Formula; Space group; Case; Method; Remark; Result
As vacancy complexed with 2 H near the Al2O3/Ga-terminated GaAs(001) heterointerface; -; 1.7 Å into the GaAs from interface 1, the upper cation-terminated (001) face of GaAs against Al2O3; HSE06; "one site in one model; one charge is only metastable; this method missed its lab check"; ε(-2/-3) − E_VBM, GaAs 1.46 eV
ordered Hf0.5Zr0.5O2; Pc; Si_{Hf}-W_{Hf} complex, polar orthorhombic phase, Hf and Zr in alternate (001) planes, charge 0, spin 1, about C1 symmetry, nucleus: Hf with 7 O at 2.03 to 2.30 Å, 3.74 Å from the atom with the most spin; r2SCAN on HSE06 geometries; -; local spin population from Voronoi analysis 0.014 electrons
silicon (amorphous, hydrogenated, 10 at.% H, cell formula H12Si108); -; reaction Si-Si + HCl → Si-Cl + H-Si of one molecule with one Si-Si bond, at one 2.43 Å bond picked for a low product, with the attacked Si bonded to 4 Si, and the leaving Si to 4 Si at angles of 62°, 91° and 119° to the bond; r2SCAN+rVV10; "this method missed its lab check on reaction energies; a learned potential made the glass; some cells of the glass have a lower form; the molecule falls apart with no barrier"; "G(products) − G(reactants) at 25 °C with each gas at 1 bar -1.23 eV; G(products) − G(reactants) at 400 °C with each gas at 1 bar -0.62 eV; G(products) − G(reactants) at 900 °C with each gas at 1 bar 0.15 eV"
Si0.5Ge0.5(100)-(2×1), with one Cl on each dimer atom; -; O atom (bonded to 2 Si of the surface) of adsorbed atomic O, coverage 0.82 per nm²; r2SCAN ΔSCF on r2SCAN+rVV10 geometries; "one random arrangement of the alloy; a bond of the surface opens"; O 1s binding energy (referenced to the vacuum level of the adsorbate-free surface, calibrated to one measured line) 537.17 eV
tantalum carbide; Fm-3m; vacancy-mediated migration of osmium, on C's site, paired with a vacancy of C; PBEsol on r2SCAN geometries; "not checked against measurements; activation energies built on it missed their lab check"; "E_m (3D) 2.63 eV; energy of the highest solute–vacancy exchange transition state above the lowest-energy solute–vacancy pair 1.43 eV"
silicon dangling bond backed by two Si and one Ge near the interface of HfO2/SiO2 on Si0.75Ge0.25(001) biaxially strained to Si; -; 0.4 Å into the Si0.75Ge0.25 from interface 1, the upper (001) face of Si0.75Ge0.25 against SiO2, total charge 0, reaction: Si• + HCl → Si-Cl + H; HISS; "one path at one site in one model; the released atom ends up bonded, not free; an end point may not be fully relaxed; not checked against measurements"; ΔE‡ (forward) 1.43 eV
reaction Rh(hfac)(CO)2(g) + 7/8 O2(g) → Rh(s) + 5/4 CF4(g) + 23/4 CO(g) + HF(g); -; hfac: hexafluoroacetylacetonate; r2SCAN+rVV10//rev-vdW-DF2; this method missed its lab check, putting depositions too far uphill; "ZPE-uncorrected reaction energy (electronic energies only) 1.05 eV; reaction free energy at 200 °C with each gas at 1 bar -3.87 eV; reaction free energy at 300 °C with each gas at 1 bar -4.81 eV; reaction free energy at 400 °C with each gas at 1 bar -5.73 eV"
OH-terminated α-cristobalite SiO2(101) with 4.9 single Si-OH groups per nm²; -; band of the antisymmetric O-H stretch of hydrogen-bonded OH2 bonded to La (one mode per cell) at the reacting site before the step La-O-H* + HfCl4 → La-O-HfCl3* + HCl (earlier: LaCp3 binds at O-H and loses Cp as CpH, then H2O replaces the grafted group's Cp with OH, releasing CpH (twice)), 1.6 nm² cell; PBEsol; "such values missed their lab check in r2SCAN+rVV10; other bonds also changed, which the equation doesn't show"; harmonic vibrational wavenumber ν̃ 3473 1/cm
tetragonal (P42/nmc) Hf0.5Zr0.5O2 with Ga on 3.12% of the cation sites and P on 3.12% of the cation sites; -; stress-free, one quasi-random Hf15Zr15GaPO64 cell; HSE06; "the same calculation in r2SCAN+rVV10 missed its lab check; the tetragonal cell is distorted, and is tetragonal only on average; linear only in small fields"; "⟨ε^S⟩, static relative permittivity 36.6; smallest principal component of the clamped static dielectric tensor 21.7; intermediate principal static dielectric constant at constant strain 41.5; maximum principal value of the clamped static dielectric tensor (constant strain) 46.6"
molybdenum mononitride; Pnma; yttrium impurity atoms dissolved, rich limits set by the pure elements or spontaneous vacancies, ignoring other compounds; optB86b-vdW on r2SCAN geometries; "the same calculation in r2SCAN missed its lab check; the perfect host can distort, which makes this less sure; this route is in doubt"; "equilibrium activation energy for diffusion by the Mo vacancy mechanism, relative to its most stable site (Mo-rich limit) 3.72 eV; N-rich equilibrium activation enthalpy of diffusion via V_Mo, with its most stable site as the zero of energy 2.65 eV"
gas-phase reaction MoH2Cp2 + cyclo[NHSiH2NHSiH2] → MoH(NHSiH2NHSiH3)Cp2; -; "second reactant: a molecular model of a silazane ring of two Si; surface modeled: silicon nitride"; ωB97X-D3(BJ); -; "r(Mo–H) of the reacting bond in the first reactant 1.67 Å; Mayer bond index for the Mo-H bond that reacts in the first reactant 0.84; net charge on the Mo atom in reactant 1 by Hirshfeld partitioning 0.35 e"
the third transition state in the aqueous cleavage of the Si-O bond of SiF3-OSiH3 (a cluster model of SiO2) by OH⁻; -; "2 further explicit waters, etchant at 1 mol/L, associative path; at this point: Si-O breaks and 2 H transfers"; B3LYP-D4/C-PCM; -; "r(Si–O_leaving) 1.865 Å; unsigned wavenumber of the imaginary mode 786 1/cm"
H-terminated Ge(110) (one H per surface Ge atom); -; etch step F2(g) → 2 F (together on the site's own Ge), with the surface's Ge-Ge and Ge-Ge parted, and Ge-Ge formed (the first reaction of F2 near the Ge-H end group's bond of (*Ge)(*GeH)2GeH), 1.36 nm² cell; r2SCAN+rVV10; not checked against measurements; ΔE_rxn from isolated reactants to product -5.07 eV
tetragonal (P42/nmc) HfO2 with Y on 6.25% of the cation sites, Ce on 3.12% of the cation sites and compensating vacancies on 1.56% of the O sites; -; stress-free, one quasi-random Hf29Y2CeO63 cell; r2SCAN+rVV10; "not checked against measurements; the tetragonal cell is distorted, and is tetragonal only on average"; direction-averaged optical permittivity 4.77
[Rh(H2O)6]³⁺ + C2H3N3 ⇌ [Rh(C2H3N3)(H2O)5]³⁺ + H2O in water; -; ligand, in any protonation state: 1,2,4-triazole; ωB97M-V/SMD//B3LYP-D4 with no outer waters; "this method missed its lab check; the method's mean absolute error on like measurements is 9.3 log units"; "log₁₀ K_bind (25 °C) 10.2; standard free energy of reaction (ΔG°_r, 25 °C) -58.2 kJ mol⁻¹"
the aqueous cleavage of the Si-O bond of SiF3-OAl(OH)2(H2O) (a cluster model of a silicate of Al) by acid hydrolysis with H3O⁺; -; 3 further explicit waters, etchant at 1 mol/L, associative path; PBE0-D3(BJ)/SMD//B3LYP-D4; "this method missed its lab check; includes the metal's uptake of water; the metal may hold too few waters; forms with a further bridge, which can be much lower, were left out"; "Gibbs free energy of association of the separated reactants into the reactant complex at 25 °C -17.3 kJ mol⁻¹; activation free energy ΔG‡ from the isolated reactants to TS1 at 25 °C (H transfer with formation of the Si-O bond) 2.5 kJ mol⁻¹; Gibbs free energy of the first intermediate (adduct) relative to the separated reactants at 25 °C -8.9 kJ mol⁻¹; G_rel of the 2nd TS (2 H transfers, T = 25 °C, zero at isolated reactants) 16.5 kJ mol⁻¹; relative Gibbs energy of the adduct INT2 (25 °C, separated reactants as zero) 1.9 kJ mol⁻¹; Gibbs free energy of TS3 (Si-O bond cleavage and H transfer) relative to the separated reactants at 25 °C 25.0 kJ mol⁻¹"
Si/Ti-terminated Ti5Si3(0001) with adsorbed cyclo-CH2CH2CH2CH2CH2; -; -; r2SCAN+rVV10//rev-vdW-DF2; "the same calculation in rev-vdW-DF2 missed its lab check; run without spin, with rev-vdW-DF2's change with spin added; the program warned about an electronic state"; "E_ads (negative if bound) -0.73 eV; energy of formation from CH4(g) and H2(g) 3.20 eV"
gaseous SnH3(NHtBu); -; name: (tert-butylamido)trihydridotin; G0W0@ωB97X-D3(BJ)//ωB97X-D3(BJ); -; electron binding energy of occupied level 1, numbered downward from the highest with degenerate levels taken together 8.7 eV
amorphous indium-gallium oxide (1:2 In:Ga); -; "Ga atom (bonded to 4 O; 3.10 Å from the defect) at an O vacancy (charge +2; the missing O was bonded to 3 Ga; nearest metals Ga at 2.2 Å, Ga at 2.6 Å, Ga at 2.6 Å, Ga at 3.1 Å and Ga at 3.2 Å)"; HSE06 on r2SCAN geometries; "such values missed their lab check; a learned potential made the glass; includes a lasting rearrangement of the glass"; gallium-71 quadrupolar coupling C_Q 27.9 MHz
SiH3SiHSiH3 on PF3-covered, Si-terminated CoSi2(111) (PF3 coverage 1.8 nm⁻²); -; 1.12 nm² cell; RPBE//rev-vdW-DF2; "the same calculation in rev-vdW-DF2 missed its lab check on clean surfaces; an adsorbed state may be short-lived"; energy of formation from SiH4(g) and H2(g) 0.02 eV
monoclinic HfO2; P21/c; Sn on Hf's site next to W on Hf's site, charge -1, spin 1/2, about C1 symmetry, nucleus: O with 1 W at 2.12 Å, 2 Hf at 2.14 to 2.21 Å and 1 Sn at 2.38 Å, 2.12 Å from the atom with the most spin; PBEsol on HSE06 geometries; "this charge is never the stable one; may be spin-contaminated"; "¹⁷O isotropic hyperfine coupling constant 29.5 MHz; ¹⁷O dipolar hyperfine coupling T (A∥ = a_iso + 2T) 5.84 MHz; e²qQ/h for ¹⁷O -1.53 MHz; local spin population from Voronoi analysis -0.005 electrons"
bare α-Al2O3(0001); -; "etch step *AlF2 + HF(g) → *AlF2-F + H (on 1 O), where F is shared with Al (HF splitting its H-F bond; once the site has reacted with 2 HF), 1.37 nm² cell"; r2SCAN+rVV10; -; bond length of the newly formed Al–F bond in the product state 1.99 Å
NH2- and NH-covered beta-phase Si3N4(0001) (6.0 and 6.0 per nm², respectively); -; "Fe atom (in C4FeO4; bonded to 4 C, and to N of the surface) of the adsorbed product of the step Fe(CO)5 → Fe(CO)4* + CO, coverage 0.67 per nm²"; HSE06 ΔSCF on r2SCAN+rVV10 geometries; "its lab check passed, but had no case like this; its calibration, in a metal, may not carry over; the product may have lower forms; less sure, as electrons probably drifted into a level that the hole pulls down; less sure for a transition metal in a compound"; Fe 2p3/2 binding energy (referenced to the vacuum level of the adsorbate-free surface, calibrated to one measured line) 713.26 eV
gas-phase proton-transfer reaction Hf(OH)F3 + H2O → Hf(OH)2F2 + HF; -; -; ωB97M-V//ωB97X-D3(BJ); this method missed its lab check on transition metals' reaction enthalpies; "molar reaction enthalpy Δ_rH at T = 298 K 44.7 kJ mol⁻¹; reaction Gibbs energy Δ_rG at 100 °C and 1 bar 43.4 kJ mol⁻¹; reaction Gibbs energy Δ_rG at 200 °C and 1 bar 42.7 kJ mol⁻¹; reaction Gibbs energy Δ_rG at 300 °C and 1 bar 41.8 kJ mol⁻¹; reaction Gibbs energy Δ_rG at 400 °C and 1 bar 40.8 kJ mol⁻¹"